formula	symmetry	method	modulus of rigidity (G) [GPa]	elastic modulus (E) [GPa]
Ac2KSbTe2	P-3m1, no. 164	r2SCAN+rVV10	20	50
NiPtSi4	P4/mmm	r²SCAN	37	104
Ti4Sb3O2	P4/mmm, no. 123	r²SCAN	28	76
Hf8Gd8O27	P-4m2, no. 115	r²SCAN	96	243
CuNa4Cl5	C2/m, no. 12	r²SCAN	11	28
Bi2Pt3K4	P-62m, no. 189	r²SCAN	18	47
La4Si2PO8Cl	Pnma, no. 62	r2SCAN+rVV10	49	125
Sn2Ir3Lu	P6mm, no. 183	r²SCAN	78	198